[PBEsol on HSE06 geometries] c-BN, Cu on B's site, charge -1, spin 1/2, about Cs symmetry, nucleus: B with 4 N at 1.51 to 1.59 Å, 2.58 Å from the atom with the most spin, mean of 2 alike, the higher in isotropic coupling's size of 2 such: a_iso(¹¹B) = -2.41 MHz, ¹¹B anisotropic hyperfine constant b (A∥ = a + 2b) = 0.97 MHz, CQ(¹¹B) = -0.53 MHz, local spin population from Voronoi analysis = 0.004 electrons